First-principles data

Au_2 supported on the 0.5 ML (2×1) phase of O chemisorbed in the threefold hollows of Mo(110), unreacted with the surface / RPBE (remark: the same calculation in r2SCAN+rVV10 missed its lab check) / energy of the heaped or upright form less the flat-lying form 0.79 eV
dissociation of adsorbed RhCl3 into RhCl2* and Cl* on the Al/Rh-terminated (110) surface of RhAl at a Cl precoverage of 5.9 nm⁻², 1.01 nm² cell / rev-vdW-DF2 (remark: this method missed its lab check on clean surfaces' barriers; the saddle has no imaginary mode on a rigid slab) / energy of the transition state less that on the clean surface, both relative to the gas 1.43 eV
second intermediate in the aqueous cleavage of the Ge-Si bond of GeH2(SiH3)-SiH3 (a cluster model of SiGe) by F⁻, 6 further explicit waters, etchant at 1 mol/L, direct path with no adduct; at this point: with the bond broken and a new group on the center / ωB97M-V/SMD//B3LYP-D4 / intrinsic atomic orbital charge on the central Ge 0.67 e / intrinsic atomic orbital charge on the leaving Si -0.30 e
am-SiO2 with a surface OH concentration of 4.1 per nm², Ta atom (in C6H18N3Ta; bonded to 3 N, and to 2 O of the surface) of the adsorbed product of the step O-H* + O-Ta(NMe2)4* → (O)2Ta(NMe2)3* + HNMe2 (earlier: Ta(NMe2)5 binds at O-H and loses NMe2 as HNMe2), coverage 0.69 per nm² / PBEsol ΔSCF on r2SCAN+rVV10 geometries (remark: its lab check passed, but had no case like this; one small patch, and a learned potential made the glass; the surface is metastable, as it has a lower form; its calibration, in a metal, may not carry over; the product may have lower forms; less sure for a transition metal in a compound) / core-level Ta 4f7/2 binding energy (from the vacuum level of the adsorbate-free surface, calibrated to one measured line) 30.03 eV